First-principles data

Formula	Symmetry	Method	Result
monoclinic Y17MnGa5HfO36	Cm	r2SCAN	crystal density 5.62 g/cm³; formation energy ΔE_cp relative to the most competing phases 12 meV/atom; atomisation energy per atom 6.71 eV atom⁻¹
rhombohedral ScInB	R-3m	r2SCAN	crystal density 5.74 g/cm³; atomisation energy per atom 4.79 eV atom⁻¹; DOS at the Fermi level 0.546 per eV per atom
orthorhombic Ni2Pd4AgAu3	Pmma	r2SCAN+rVV10	crystal density 13.92 g/cm³; formation energy ΔE_cp relative to the most competing phases 29 meV/atom; atomisation energy per atom 4.28 eV atom⁻¹; DOS at the Fermi level 0.49 per eV per atom
monoclinic TiVO4	C2/m	r2SCAN+U+rVV10	crystal density 3.86 g/cm³; formation energy ΔE_cp relative to the most competing phases 22 meV/atom